[DFT-HSE06] monoclinic sodium manganese orthosilicate (Na2MnSiO4) [Pc, monoclinic], neutral v_O (site 2 of 4), 32-atom cell, from the pure elements (remark: doubtful: it includes the strain energy of another functional's geometry): formation energy E_f = 5.59 eV
[DFT-PBEsol] monoclinic Li2CaI4 [C2/m, monoclinic]: mean atomic volume = 35.1 Å³ per atom
[DFT-r2SCAN] A15 V3Pd, Ru_V, 1 in 24: density of electronic states g(E) within roughly 0.4 eV on either side of the Fermi level = 1.234 states/eV per atom
[sX-LDA] monoclinic CsAlTe2 [C2/c, monoclinic]: calculated bandgap = 2.33 eV